According to B3LYP-D3(BJ) saddle energies with OrbMol vibrations in Eyring rates, HF/TFA (215 °C, 20000 Pa) (remark: the pressure is the additive's, beside 1,000 Pa of HF) has a fractional contribution of the additive to the nitride etch rate of 1, a log10 nitride ER (nm/min) of -0.67 and a log₁₀(selectivity for nitride) of 5.78.